According to r²SCAN ΔSCF on r²SCAN+rVV10 geometries, an O atom (in a molecule with no bond to the surface; bonded to C; one of 2 alike) of intact adsorbed RuCpEt(CO)2 on α-cristobalite SiO2(101) with 4.9 single silanols per nm² (coverage 0.61 per nm²) (remark: its lab check passed, but had no case like this) has a core-level O 1s binding energy (from the vacuum level of the adsorbate-free surface, calibrated to one measured line) of 539.07 eV, a core-level O 1s binding-energy shift (relative to the substrate's own line) of 1.10 eV, an initial-state part of the O 1s shift (relative to the substrate's own line) of 1.75 eV and a final-state (screening) part of the O 1s shift (relative to the substrate's own line) of -0.65 eV.